First-principles data

We ran r2SCAN on a Ge dangling bond backed by two Si and one Ge near the interface of SiO2 on relaxed Si0.5Ge0.5(001) (0.5 Å into the Si0.5Ge0.5 from interface 2, total charge 0, reaction: Ge-H + H2O → Ge-OH + H2) (remark: one path at one site in one model; the products have a lower arrangement; not checked against measurements) and found that its relative energy of the final state (zero = neutral passivated site alone + H2O gas) is 0.83 eV.

We ran HISS on an AsGaIn≡As• centre near the interface of Al2O3 on As-terminated In0.5Ga0.5As(001) (1.4 Å into the In0.5Ga0.5As from interface 2, the lower As-terminated (001) face of In0.5Ga0.5As against Al2O3, total charge 0, reaction: among the atoms of As-Cl + H2O, a step that breaks As-Cl, Al-O, Al-O and O-H and forms As-O, O-H, O-Al, Al-Cl and Al-O) (remark: one path at one site in one model; an end point may not be fully relaxed; not checked against measurements) and found that its relative energy of the final state (zero = neutral passivated site alone + H2O gas) is 0.82 eV.